DFT results

DFT-PBEsol run on SnPtNi6 [P4/mmm, No. 123] (remark: doubtful: two programs disagree under PBEsol) finished: real part of the complex refractive index at 589 nm = 2.206
DFT-PBEsol run on V6GePb [Pm-3, No. 200], pressure: 6 GPa (remark: doubtful: two programs disagree under PBEsol) finished: real part of the complex refractive index at 589 nm = 3.099, optical constant k at λ = 589 nm = 3.163
DFT (r2SCAN) run on TaMoN [P4/nmm, No. 129], +2% [001] uniaxial strain finished: real part of the complex refractive index at 589 nm = 3.627, real part of the complex refractive index at 193 nm = 1.503
DFT (r2SCAN) run on SbNiF6 [R-3, No. 148], pressure: 6 GPa finished: real part of the complex refractive index at 589 nm = 2.033, optical constant k at λ = 589 nm = 1.016, optical constant k at λ = 193 nm = 0.595
DFT (r2SCAN) run on Hf3Ta2WN6 [P3m1, No. 156], +3% [11-20] uniaxial strain finished: real part of the complex refractive index at 589 nm = 2.912, real part of the complex refractive index at 193 nm = 2.523
DFT-PBEsol run on Cu4FeAl5 [P4/mmm, No. 123] (remark: doubtful) finished: real part of the complex refractive index at 589 nm = 2.902, real part of the complex refractive index at 193 nm = 1.179
B3PW91 run on AlBiSe [Pnma, No. 62] (remark: doubtful) finished: real part of the complex refractive index at 589 nm = 3.531, optical constant k at λ = 589 nm = 0.081
DFT (r2SCAN) run on CdPbSeTe [P4/nmm, No. 129] (remark: doubtful) finished: real part of the complex refractive index at 589 nm = 4.812
DFT (r2SCAN) run on ZnCdSbN3 [Cm] (remark: doubtful: two programs disagree under PBEsol) finished: real part of the complex refractive index at 589 nm = 2.652, optical constant k at λ = 193 nm = 1.135
OFR2 run on IrRh2Pt12 [I4/m], at 20 GPa (remark: doubtful) finished: real part of the complex refractive index at 589 nm = 2.093
HSE06+BSE run on CaGaNO [Pca2_1, No. 29] finished: real part of the complex refractive index at 589 nm = 2.175
GW (G0W0@HSE06) run on Pb3CdSe4 [Amm2, No. 38], pressure: 4 GPa (remark: doubtful) finished: real part of the complex refractive index at 589 nm = 5.366, optical constant k at λ = 589 nm = 1.003
DFT-PBEsol run on V5MoSi2 [P-4m2, No. 115] (remark: doubtful) finished: real part of the complex refractive index at 589 nm = 3.726, optical constant k at λ = 589 nm = 3.554, optical constant k at λ = 193 nm = 2.178
DFT (r2SCAN) run on V2MoAl [P4_2/mmc, No. 131] (remark: doubtful: two programs disagree under PBEsol) finished: real part of the complex refractive index at 589 nm = 3.804, optical constant k at λ = 589 nm = 3.768, optical constant k at λ = 193 nm = 2.154
DFT-PBEsol run on HfTiFe3As2 [R3m, No. 160] (remark: doubtful: two programs disagree under PBEsol) finished: real part of the complex refractive index at 589 nm = 4.493, optical constant k at λ = 589 nm = 2.894, optical constant k at λ = 193 nm = 2.449
DFT (r2SCAN) run on TiW3S6Se2 [R-3m, No. 166] finished: real part of the complex refractive index at 589 nm = 1.868, real part of the complex refractive index at 193 nm = 1.964
DFT-PBEsol run on TaCoNi2 [Amm2, No. 38], (001) in-plane biaxial strain of +3% (remark: doubtful: two programs disagree under PBEsol) finished: real part of the complex refractive index at 589 nm = 4.776, optical constant k at λ = 589 nm = 4.162, optical constant k at λ = 193 nm = 2.432
DFT-PBEsol run on ScTiRu6B [P4/nmm, No. 129] (remark: doubtful: two programs disagree under PBEsol) finished: real part of the complex refractive index at 589 nm = 4.105
r2SCAN+rVV10 run on ordered Hg0.5Mg0.5Se [Pmmn, No. 59] (remark: doubtful) finished: real part of the complex refractive index at 589 nm = 3.393, optical constant k at λ = 589 nm = 1.664
DFT-PBEsol run on HgGeSe [P21/m] (remark: doubtful) finished: real part of the complex refractive index at 589 nm = 4.005
DFT-PBEsol run on Sb2Te2Se [Immm, No. 71] (remark: doubtful) finished: real part of the complex refractive index at 589 nm = 3.615
DFT-PBEsol run on GeMg4O5 [I4/mmm], at 20 GPa (remark: doubtful) finished: real part of the complex refractive index at 589 nm = 2.034, optical constant k at λ = 589 nm = 0.479
mBEEF run on ScPtNS [P4/mmm, No. 123] finished: real part of the complex refractive index at 589 nm = 1.659, real part of the complex refractive index at 193 nm = 1.815, optical constant k at λ = 193 nm = 1.508
DFT-PBEsol run on Mo2IrCo5 [Amm2], +2.25% shear strain between [010] and [100] (remark: doubtful: two programs disagree under PBEsol) finished: real part of the complex refractive index at 589 nm = 4.646, optical constant k at λ = 589 nm = 4.766, optical constant k at λ = 193 nm = 2.090
r2SCAN+rVV10 run on ordered Nb0.375Ta0.625 [P4/mmm, No. 123] finished: real part of the complex refractive index at 589 nm = 2.231, real part of the complex refractive index at 193 nm = 1.009, optical constant k at λ = 193 nm = 3.120
DFT (r2SCAN) run on Ni3Sn2Sb [P4/mmm, No. 123] (remark: doubtful) finished: real part of the complex refractive index at 589 nm = 3.009
DFT (r2SCAN) run on MoRh4Cu [I422] (remark: doubtful: two programs disagree under PBEsol) finished: real part of the complex refractive index at 589 nm = 4.086, optical constant k at λ = 589 nm = 4.146, real part of the complex refractive index at 193 nm = 0.920
DFT-PBEsol run on W5Mo7 [P2/m, No. 10], (001) in-plane biaxial strain of +2% (remark: doubtful) finished: real part of the complex refractive index at 589 nm = 4.310
DFT-PBEsol run on V2CrC2 [Cmc2_1, No. 36] finished: real part of the complex refractive index at 589 nm = 3.238, real part of the complex refractive index at 193 nm = 1.958, optical constant k at λ = 193 nm = 2.796
DFT (r2SCAN) run on B2 ScRh [Pm-3m, No. 221] (remark: doubtful: two programs disagree under PBEsol) finished: real part of the complex refractive index at 589 nm = 1.661, optical constant k at λ = 193 nm = 2.748
DFT-PBEsol run on Nb5Mo3 [P4/mmm], at 20 GPa (remark: doubtful: two programs disagree under PBEsol) finished: real part of the complex refractive index at 589 nm = 3.244, optical constant k at λ = 589 nm = 3.765
DFT (r2SCAN) run on AuCu3 [P4/nmm] (remark: doubtful: two programs disagree under PBEsol) finished: real part of the complex refractive index at 589 nm = 1.189, real part of the complex refractive index at 193 nm = 1.240